compound; symmetry; theory; remark; result
Al3Ga2P2Sb3; No. 160; PET-OMAD-S (machine-learned potential); -; mean atomic volume 25.1 Å3/atom
MoTa2Nb3; No. 38; PBEsol; -; mean atomic volume 17.1 Å3/atom
FeCu2In4; I4/mmm; r2SCAN+rVV10; not the ground state; enthalpy of formation 0.09 eV atom⁻¹
B2AsN; No. 115; r2SCAN; without LO-TO splitting; highest-frequency Γ mode without LO–TO splitting 862 cm⁻¹